TiNiCuAl in F-43m / DFT (PBE) / V/N 13 Å3/atom